Calculated properties

[ωB97M-V/SMD//B3LYP-D4] the second transition state in the aqueous cleavage of the Si-N bond of Si(NHSiH3)2(NH2)-NHSiH3 (a cluster model of silicon nitride) by HF, 3 further explicit waters, etchant at 1 mol/L, associative path; at this point: 2 H transfers: Wiberg bond order (WBO) of the silicon–nitrogen bond to the leaving group = 0.78, IAO charge on the leaving N = -1.17 e
[HSE06 on r²SCAN geometries] amorphous GaZnO_x (Ga/Zn = 2/1), O atom (bonded to 3 Ga; 3.88 Å from the defect) at interstitial H (charge +1; as a hydroxyl; nearest metals Ga at 2.5 Å, Zn at 2.6 Å, Ga at 3.2 Å, Zn at 3.3 Å and Ga at 3.3 Å) (remark: such values missed their lab check; a learned potential made the glass; includes a lasting rearrangement of the glass): ¹⁷O quadrupole coupling C_Q (eQV_zz/h) = 6.03 MHz